Calculations on Ba2CdF6 (Immm) with WC yield a V/N of 17.2 Å3/atom.
Calculations on Ag2InF5 (Immm, no. 71) with PBEsol (remark: doubtful) yield an ε(0) of 12.1.
Calculations on Sn2GeSi (P3m1, no. 156) with HSE06 yield a min. optical phonon freq. at Γ (imag. as negative) of 33.95 cm^-1.
With BEEF-vdW, we obtain for SnGeSeTe (R3m, no. 160) (under biaxial strain of -1.5% in the (0001) plane) a V/N of 29.9 Å3/atom.
Calculations on LiScAuAl (F-43m, no. 216) with PET-OMat-S (machine-learned potential) (remark: without LO-TO splitting) yield a highest-frequency Γ mode without LO–TO splitting of 363 cm^-1.
With r2SCANh, we obtain for Ca3Al2GaSi2NbO14 (C2) a calculated electronic band gap of 5.27 eV.
Calculations on V2In3 (C2/m, no. 12) with PBEsol yield an electronic density of states near the Fermi level (within about 0.2 eV) of 0.585 states/eV per atom, a modulus of rigidity (Hill average) of 40.37 GPa, a Young's modulus (Voigt–Reuss–Hill average) of 105.8 GPa, a Poisson's ratio (Hill) of 0.310, a longitudinal wave speed cL in a polycrystal of 4.295 km s⁻¹ and a S-wave velocity of the polycrystalline material of 2.252 km s⁻¹.
Calculations on Zn3CdAs4O14 (P1) with HSE06 yield a highest zone-center phonon frequency of the computed cell of 976.7 cm^-1.
With HSE06, we obtain for Al3GaSb3P (R3m, no. 160) a conduction-band effective mass of 0.16 m_e.
With GW (G0W0@r2SCAN), we obtain for HfTiSn2C4 (P3m1) (-1% biaxial strain in the (11-20) plane) a calculated minimum direct band gap of 1.814 eV.
With HSE06, we obtain for SnGe3C8 (P3m1, no. 156) (remark: doubtful: it includes the strain energy of another functional's geometry) a formation energy from the elements of 1.04 eV atom⁻¹.
Calculations on Ba2LaNbO6 (R-3, no. 148) (under biaxial strain of -1.6% in the (0001) plane) with HSE06 yield a calculated electronic band gap of 4.72 eV.
Calculations on La5YO9 (P3m1, no. 156) with PBEsol (remark: doubtful) yield a conduction-band effective mass of 1.80 m_e.
With HSE06, we obtain for ZrNbGeS6 (P3m1, no. 156) (remark: doubtful: it includes the strain energy of another functional's geometry) a formation energy from the elements of -0.97 eV atom⁻¹.
Calculations on SrCaPt2Ga (Imm2, no. 44) (under biaxial strain of -1% in the (010) plane) with HSEsol yield a V/N of 21.6 Å3/atom.
With r2SCAN, we obtain for Cs3RbNa2Sb2 (P3m1, no. 156) a density of 3.574 g/cm^3, a nearest-neighbor distance averaged over all atoms of 3.616 angstrom, a lattice constant a of 5.782 angstrom and a ⟨d⟩ from the Sb site to its 3 NNs of 3.338 angstrom.